DFT results

slab of Si(110) whose top-layer atoms are each capped with one H, etch step (*Si)(*SiH)2Si• + Br2(g) → (*Si)(*SiH)2SiBr + Br(g) (the dangling bond taking Br from Br2), 1.25 nm² surface cell
functional: r²SCAN+rVV10
remark: without the halogen atom's spin-orbit coupling
vibrational zero-point energy of the separated products relative to that of the separated reactants: 0.01 eV

surface-fluorinated bixbyite Y2O3(111) (3.1 F_br/nm²), surface F atom (bonded to 3 Y; 0.3 Å above the adsorbate-free surface's top heavy atom) beside reacted SiMe3Cl (split into C3H9Si (on O) and Cl (on Y)), adsorption density 0.52 nm⁻²
functional: r²SCAN on r²SCAN+rVV10 geometries
remark: other products may be lower
Bader charge on F in the ground state: -0.84 e
net Bader charge of the core-ionized fluorine atom, core-hole charge included: -0.05 e

F-covered monoclinic HfO2(-111), 18.3 F atoms/nm², reaction Hf* + 4 F* + 2 HCOOH(g) → Hf vacancy + HfF2(HCOO)2(g) + 2 HF(g) at a top Hf atom (originally bonded to 6 F; already out on the surface, 6.3 Å from its lattice site), after surface restructuring, in a cell of 1.31 nm²
functional: RPBE//r²SCAN+rVV10
remark: r2SCAN+rVV10 missed its lab check on which materials etch; the surface has many rebuilt forms, and lower ones may exist; the surface is metastable, as it has a lower form
energy change of the overall reaction per etched atom: 1.69 eV

the product complex of the gas-phase ligand exchange InF3 + SnCl4 → InClF2 + SnCl3F, singlet
functional: ωB97X-D3(BJ)
tin–fluorine distance for the bond that the reaction forms: 2.05 Å
MBO of the Sn–F bond that forms in the reaction: 0.47

baddeleyite-type HfO2, silicon–silicon complex (Si_{Hf}–Si_{Hf}), charge +1, spin 1/2, about C1 symmetry, nucleus: O with 3 Hf at 2.02 to 2.17 Å, 4.8 Å from the atom with the most spin
functional: hybrid DFT (HSE06)
¹⁷O principal hyperfine coupling constant (smallest in magnitude): -0.51 MHz
¹⁷O A-tensor eigenvalue of intermediate magnitude: -0.62 MHz
¹⁷O A-tensor eigenvalue of largest magnitude: -11.2 MHz
core spin-polarisation contribution to A_iso(¹⁷O): 2.82 MHz

bare (0001) face of alpha-phase Al2O3, reaction AlCl3(TMEDA)* + 3 H* (on O) → Al vacancy holding 3 H + AlCl3(TMEDA)(g) (TMEDA = tetramethylethylenediamine) at a top Al atom (originally bonded to 3 O), 1.37 nm² surface cell
functional: r²SCAN+rVV10
remark: not checked against measurements; a state may be metastable
etch product desorption energy: 3.53 eV

B-Nb2O5 (C2/c), Na on Nb's site, in the growth that favours it most, with chemical potentials relative to the elements of -3.28 eV for Na and -7.36 eV for Nb
functional: r²SCAN with HSE06 band edges
remark: not checked against measurements
E_form at the VBM (q = 0): 6.01 eV
E_form at the VBM (q = -1): 7.79 eV
E_form at the VBM (q = -2): 10.07 eV
E_form at the VBM (q = -4): 13.08 eV
defect formation enthalpy with the Fermi energy at midgap: 4.96 eV

the gas-phase protolysis SiBr2(OCH3)2 + CH3OH → SiBr(OCH3)3 + HBr
functional: PBE0-D3(BJ)//ωB97X-D3(BJ)
enthalpy of reaction at 298 K: -21.9 kJ mol⁻¹

amorphous InGaZnO_x (In/Ga/Zn molar ratio 2/3/1), O atom (neighbours In at 2.02 Å (which has 4 O), In at 2.08 Å (6 O), In at 2.18 Å (6 O)), pristine structure from quench run 4, 1 eV line broadening, absolute energy scale set by the measured peak of ZnO
functional: LAK with a full core hole on r²SCAN geometries
remark: such values missed their lab check; a learned potential made the glass
oxygen K-edge XAS onset (0.25 Mb cross-section threshold): 530.91 eV
O K-edge XAS intensity-weighted average energy (IWAE, 528–548 eV): 538.39 eV
energy of the 1st of 4 peaks in the oxygen K-edge X-ray absorption spectrum: 533.1 eV
energy of the 2nd of 4 maxima in the oxygen K-edge X-ray absorption spectrum: 537.7 eV
hν at O K-edge XAS peak 3 of 4: 540.3 eV
energy position of peak 4 of 4 in the O K-edge X-ray absorption near-edge structure: 545.2 eV

atomic N on MeCp-precovered (1.9 nm⁻²) Rh(111), surface cell area 1.57 nm²
functional: optB88-vdW//rev-vdW-DF2
remark: the same calculation in rev-vdW-DF2 missed its lab check on clean surfaces; the clean surface's cell may differ in width
shift in adsorption energy vs. the clean surface (positive if weaker): -0.02 eV

clean Ru(0001) surface, I atom (bonded to Ti, and to 3 Ru of the surface; one of 2 alike) of intact adsorbed TiI4, adsorption density 0.99 nm⁻²
functional: PBEsol ΔSCF on r²SCAN+rVV10 geometries
remark: its lab check passed, but had no case like this; partly dissociated, with a bond stretched by over 18%; at best metastable, as a reacted form is lower
I 3d5/2 binding energy (referenced to the Fermi level, calibrated to one measured line): 620.14 eV

reaction IrO(Cp)* → IrO* + (Cp)* on Ir(100)
functional: harmonic transition-state theory on RPBE//rev-vdW-DF2
log10 of the reverse rate coefficient in s⁻¹ per surface site at 300 °C, for unit coverages of the reacting species: -2.5